Calculated properties

According to GGA-PBEsol, Sn$_3$GePb$_3$ (#8) has a heat of formation of 0.17 eV per atom. At the rev-vdW-DF2 level, Au$_2$AlBC$_2$ (#187) (remark: doubtful: it includes the strain energy of another functional's geometry) shows a heat of formation of 0.84 eV per atom. At the LAK level, BAl$_7$N$_8$ (#156) (remark: doubtful: it includes the strain energy of another functional's geometry) shows a heat of formation of -1.44 eV per atom. According to PET-MAD-S 1.6 (machine-learned potential), W4As3Te2I3 (Pm) (remark: doubtful: it includes the strain energy of another functional's geometry) has a heat of formation of 0.15 eV per atom. At the rSCAN level, Al$_3$AsS$_3$ (#160) (remark: doubtful: it includes the strain energy of another functional's geometry) shows a heat of formation of -0.09 eV per atom. At the RPBE level, AgCu$_5$Pb$_2$ (#38) (remark: doubtful: it includes the strain energy of another functional's geometry) shows a heat of formation of 0.17 eV per atom. According to GGA-PBEsol, ordered Zr$_{0.25}$Hf$_{0.75}$O$_2$ (#8) has a heat of formation of -3.62 eV per atom. As measured, PbO (Pbcm) has a formation enthalpy of -218.1 kJ/mol (massicot, 298.15 K). At the r2SCAN+rVV10 level, β-PbO (Pbcm) (started as Pca21) (remark: doubtful: it includes the strain energy of another functional's geometry) shows a heat of formation of -1.35 eV per atom. Experiment gives TiAl3 (I4/mmm) a formation enthalpy of -145.2 kJ/mol (from fcc Al and alpha-Ti). At the r2SCAN+rVV10 level, D022 TiAl$_3$ (#139) shows a heat of formation of -0.44 eV per atom. At the GGA-PBEsol level, TiFeTe$_4$ (#10) (remark: not the ground state) shows a heat of formation of -0.36 eV per atom. Experiment gives AlSb (F-43m) a formation enthalpy of -50.2 kJ/mol (cubic, 298 K). According to GGA-PBEsol, AlSb has a heat of formation of -0.11 eV per atom. According to r²SCAN, WSiC$_2$ (#6) has a heat of formation of 0.25 eV per atom. According to r²SCAN, Na3AsS4 (I-43m) has a heat of formation of -0.94 eV per atom. According to LDA, MoTaN$_2$ (#187) (remark: doubtful: it includes the strain energy of another functional's geometry) has a heat of formation of -0.94 eV per atom. According to RPBE, Zr$_3$Si$_3$N$_8$ (#146) (remark: doubtful: it includes the strain energy of another functional's geometry) has a heat of formation of -0.87 eV per atom. At the r2SCAN+rVV10 level, HfSn$_3$S$_3$Se$_5$ (#156) (remark: doubtful: it includes the strain energy of another functional's geometry) shows a heat of formation of -0.78 eV per atom.